Formula; System; Method; Remark; BDE at 0 K [eV]
the gas-phase dissociation SiCl3(NEtMe) → SiCl2(NEtMe) + Cl; -; B2GP-PLYP-D3(BJ)//ωB97X-D3(BJ); not checked against measurements; 4.66
gas-phase dissociation mmp → Me2CO + CH2OMe; parent molecule: 1-methoxy-2-methyl-2-propoxyl radical; CCSD(T)//ωB97X-D3(BJ); not checked against measurements; -0.02
unimolecular decomposition of IrF2(OH)(g) to IrF(OH)(g) and F(g); -; PBE0-D3(BJ)//ωB97X-D3(BJ); not checked against measurements; 3.44
gas-phase dissociation NiCl2(OMe2) → NiCl(OMe2) + Cl; -; B2GP-PLYP-D3(BJ)//ωB97X-D3(BJ); not checked against measurements; 2.83
vapor-phase SiF2(NH2) splitting into neutral SiF2 and NH2 fragments; -; PBE0-D3(BJ)//ωB97X-D3(BJ); not checked against measurements; 2.65
the gas-phase dissociation RuCpH(CO) → RuH(CO) + Cp; -; B2GP-PLYP-D3(BJ)//ωB97X-D3(BJ); not checked against measurements; 4.03
gas-phase dissociation Se(SiMe3)Cl → SeCl + SiMe3; -; B2GP-PLYP-D3(BJ)//ωB97X-D3(BJ); not checked against measurements; 3.38
the gas-phase dissociation InCl2(NH2) → InCl(NH2) + Cl; -; CCSD(T)//ωB97X-D3(BJ); not checked against measurements; 3.85
gas-phase dissociation Zn(OH)(acac) → Zn(acac) + OH; acac: acetylacetonato; r2SCAN-D4//ωB97X-D3(BJ); not checked against measurements; 4.07
unimolecular decomposition of MgHCl(g) to MgCl(g) and H(g); -; B2GP-PLYP-D3(BJ)//ωB97X-D3(BJ); not checked against measurements; 2.82
vapor-phase AsH(NH2) splitting into neutral AsH and NH2 fragments; -; CCSD(T)//ωB97X-D3(BJ); not checked against measurements; 2.68
gas-phase dissociation SiH2(OMe)2 → SiH2(OMe) + OCH3; -; B2GP-PLYP-D3(BJ)//ωB97X-D3(BJ); not checked against measurements; 5.02